Crystal  Space group  Case  Method  Formation energy [eV per atom]
OsY3  Pnma  -  DFT-r2SCAN  -0.2
AgPtCs  P-6m2  -  DFT-r2SCAN  0.2
BiTl2K  Fm-3m  -  r²SCAN+rVV10  -0.2
BiPd2Te  P-6m2  -  r²SCAN+rVV10  -0.4
BiHgO2I  P4mm  -  rev-vdW-DF2  -0.8
half-Heusler BiPdSc  -  -  DFT-r2SCAN  -0.9
Rh2CeLiP2  P-3m1  -  DFT-r2SCAN  -1.1
PdGeO3  Pmma  -  DFT-r2SCAN  -1.2
Ta15HfO35  P1  -  DFT-r2SCAN  -3.0
InTa2S4  Cm  -  DFT-r2SCAN  -1.1
GaSc  Cmcm  -  DFT-r2SCAN  -0.7
Ni2FeP2  C2/m  NM calculation  DFT-r2SCAN  -0.1
NaH3S2  C2/m  -  r²SCAN+rVV10  -0.4
GaLiF4  P2/c  -  DFT-r2SCAN  -3.0
Cs3Li2GeAs3  P-62m  -  r²SCAN+rVV10  -0.6
Y2S  P4/nmm  -  DFT-r2SCAN  -1.5
GaTc3Th2  Cmcm  -  DFT-r2SCAN  -0.3
PbGe2Se2S  Cc  -  r²SCAN+rVV10  -0.4
VTlOF4  C2  -  r²SCAN+rVV10  -2.7
BiLiCl4  P2/c  -  r²SCAN+rVV10  -1.5
Zr2CS2  P-3m1  -  DFT-r2SCAN  -1.4
TaB2PO8  R3  -  r²SCAN+rVV10  -2.6
delafossite copper indium oxide  R-3m  -  DFT-HSE06  -1.2
Ge3As4  P-43m  -  r²SCAN+rVV10  0.0
CuBe  Cmcm  -  DFT-r2SCAN  -0.1
HgTl2GeSe4  I-42m  -  r²SCAN+rVV10  -0.4
Ti2AlLiN4  P2/m  -  DFT-r2SCAN  -1.5
In2MgPb4O8  P-1  -  DFT-r2SCAN  -1.5
tetragonal zirconium oxysulfide  -  -  DFT-HSE06  -2.7
Mg3TiN3F  R3m  -  DFT-r2SCAN  -1.7
PdK2P2  Cmcm  -  DFT-r2SCAN  -0.6
PtCaN  P4/mmm  -  DFT-PBEsol  -0.8